DFT results

Within DFT-r2SCAN, RhTiP in P-62m is found to have an imaginary part of the dielectric constant due to interband transitions at 0.5 eV of 58, an imaginary part of the dielectric constant due to interband transitions at 0.75 eV of 51, an imaginary part of the dielectric constant due to interband transitions at 1 eV of 34, an imaginary part of the dielectric constant due to interband transitions at 1.25 eV of 29, an imaginary part of the dielectric constant due to interband transitions at 1.5 eV of 34 and an imaginary part of the dielectric constant due to interband transitions at 2 eV of 17. Within DFT-r2SCAN, Al2Ni3Y in P6/mmm is found to have an imaginary part of the dielectric constant due to interband transitions at 0.5 eV of 82, an imaginary part of the dielectric constant due to interband transitions at 0.75 eV of 56, an imaginary part of the dielectric constant due to interband transitions at 1 eV of 27, an imaginary part of the dielectric constant due to interband transitions at 1.25 eV of 25, an imaginary part of the dielectric constant due to interband transitions at 1.5 eV of 24 and an imaginary part of the dielectric constant due to interband transitions at 2 eV of 17. Y3ZnC3 in Pmma was studied in r2SCAN+rVV10, where its imaginary part of the dielectric constant due to interband transitions at 3 eV equals 7.7 and its imaginary part of the dielectric constant due to interband transitions at 5 eV equals 5.7. Within DFT-r2SCAN, Al9Cu2Ca in I4_1/amd is found to have an imaginary part of the dielectric constant due to interband transitions at 3 eV of 14 and an imaginary part of the dielectric constant due to interband transitions at 5 eV of 4.4. CaRuIn5 in P4/mmm was studied in DFT-r2SCAN, where its imaginary part of the dielectric constant due to interband transitions at 0.5 eV equals 45, its imaginary part of the dielectric constant due to interband transitions at 0.75 eV equals 41, its imaginary part of the dielectric constant due to interband transitions at 1 eV equals 29, its imaginary part of the dielectric constant due to interband transitions at 1.25 eV equals 32, its imaginary part of the dielectric constant due to interband transitions at 1.5 eV equals 31 and its imaginary part of the dielectric constant due to interband transitions at 2 eV equals 25. Within r2SCAN+rVV10, SbTeSe3 in P2_1/m is found to have an imaginary part of the dielectric constant due to interband transitions at 3 eV of 13 and an imaginary part of the dielectric constant due to interband transitions at 5 eV of 6.3. Na2Sn3Te6 in C2/m was studied in r2SCAN+rVV10, where its imaginary part of the dielectric constant due to interband transitions at 3 eV equals 9.3 and its imaginary part of the dielectric constant due to interband transitions at 5 eV equals 9.3. Within DFT-r2SCAN, ZnRh2Y4 in P4/mmm is found to have an imaginary part of the dielectric constant due to interband transitions at 3 eV of 11 and an imaginary part of the dielectric constant due to interband transitions at 5 eV of 8.9.